DFT results

SnTiSi2O8 in P3, P3 ordering, 25% unlike pairs; MACE-MPA-0 (machine-learned potential); volume 19.5 Å³/atom
Cu4OS in P-43m, -2% uniaxial strain parallel to [111]; PET-OMAD-S+D3(BJ) (machine-learned potential); energy relative to the unstrained cell -0.691 meV/atom; uniaxial stress, positive in tension 0.686 GPa
FeNiTlF6 in C2/c; PBE+U; net moment 0.00 μB/atom
CuCsSe2 in Cmcm; DFT (LDA); volume 35.2 Å³/atom